Simulation summary

We ran r2SCAN+rVV10//rev-vdW-DF2 on the reaction CH3CH2OH* → CH2CH2OH* + H* on Ru(0001) precovered with 1.3 DMPD per nm² (1.59 nm² cell, dmpd: 2,4-dimethylpentadienyl) (remark: the same calculation in rev-vdW-DF2 missed its lab check on clean surfaces' barriers) and found that its activation barrier from the adsorbed reactant is 0.62 eV and its reverse activation barrier from the separately adsorbed products is 0.85 eV. We ran r2SCAN+rVV10//rev-vdW-DF2 on the reaction RhCp(CO)* → Rh(Cp)* + CO* on Rh(100) (remark: the same calculation in rev-vdW-DF2 missed its lab check; a ligand is bound by another atom than usual; an adsorbate's ring lies on the surface, and has nearly left its metal; the top lies below the separated reactants or products) and found that its activation barrier from the adsorbed reactant is 0.12 eV. We ran rev-vdW-DF2 on the reaction Pt(CH3)3(Cp)* → Pt(cyclo[CCHCHCHCH])(CH3)3* + H* on Si-terminated PtSi(011) (axes b < a < c) precovered with 5.7 I per nm² (1.58 nm² cell) (remark: this method missed its lab check on clean surfaces' barriers; the surface itself rearranges; the layer rearranges into a higher form than its reference, and a lower one may exist) and found that its activation barrier from the adsorbed reactant is 1.87 eV. When the reaction Co(tmeda)Cl2* → Co(tmeda)Cl* + Cl* on Co/Si-terminated CoSi(100) precovered with 10.2 H per nm² (1.56 nm² cell, tmeda: tetramethylethylenediamine) is calculated with r2SCAN+rVV10//rev-vdW-DF2 (remark: the same calculation in rev-vdW-DF2 missed its lab check on clean surfaces' barriers; the energy of spin polarization is rev-vdW-DF2's; the slab's lower magnetic state isn't used; may be off by tenths of an eV, from the treatment of spin), the activation barrier from the adsorbed reactant is 0.20 eV. When the reaction CH2CHCH* → CHCHCH* + H* on Si/Ti-terminated C54-TiSi2(131) (axes a < b < c) is calculated with r2SCAN+rVV10//rev-vdW-DF2 (remark: the same calculation in rev-vdW-DF2 missed its lab check), the activation barrier from the adsorbed reactant is 0.68 eV. When the reaction Al(CH3CH(CH2)CH3)3* → Al(CH3CH(CH2)CH3)2* + CH3CH(CH2)CH3* on Al/Sc-terminated Al3Sc(111) precovered with 2.0 acac per nm² (2.03 nm² cell, acac: acetylacetonate) is calculated with RPBE//rev-vdW-DF2 (remark: the layer rearranges into a higher form than its reference, and a lower one may exist; the reactant is unbound in this method, so this means little; the top lies below the separated reactants or products), the activation barrier from the adsorbed reactant is -0.25 eV. We ran RPBE//rev-vdW-DF2 on the reaction Ni(CH2CHCH2)(Cp)* → Ni(cyclo[CCHCHCHCH])(CH2CHCH2)* + H* on Ni/Si-terminated NiSi(111) precovered with 2.6 Si per nm² (1.16 nm² cell) and found that its activation barrier from the adsorbed reactant is 1.52 eV and its energy of the transition state relative to the gas-phase reactant is 1.02 eV. When the reaction Al(EtCp)(CH3)* → Al(CH3)* + (EtCp)* on Al-terminated Ni2Al3(10-11) is calculated with rev-vdW-DF2 (remark: this method missed its lab check; an adsorbate's ring lies on the surface, and has nearly left its metal), the activation barrier from the adsorbed reactant is 0.11 eV. We ran rev-vdW-DF2 on loss of a C atom from CCC* to the Al/Ru-terminated RuAl(110) surface, leaving C2* + C* (remark: this method missed its lab check) and found that its activation barrier from the adsorbed reactant is 1.00 eV. When the reaction Zr(MeCp)2(CH3)* → Zr(MeCp)(CH3)* + (MeCp)* on Al-terminated D023-ZrAl3(110) is calculated with r2SCAN+rVV10//rev-vdW-DF2 (remark: the same calculation in rev-vdW-DF2 missed its lab check; the barrier may be far too high, as the path may not begin at the reactant's lowest pose; an earlier saddle may be higher), the activation barrier from the adsorbed reactant is 0.92 eV. We ran rev-vdW-DF2 on Si3H8* → SiH3SiH2SiH2* + H* over Si-terminated NbSi2(10-12) in the presence of 3.9 N(CH3)2 per nm² (1.53 nm² cell) (remark: this method missed its lab check on clean surfaces' barriers; an adsorbed state may be short-lived; it may split as it lands; the surface itself rearranges; the layer rearranges into a higher form than its reference, and a lower one may exist) and found that its activation barrier from the adsorbed reactant is 0.01 eV. We ran rev-vdW-DF2 on the dissociation of TaNI3* into TaNI2* and I* on N-terminated ε-TaN(10-11) (remark: this method missed its lab check; the saddle has no imaginary mode on a rigid slab) and found that its activation barrier from the adsorbed reactant is 0.00 eV.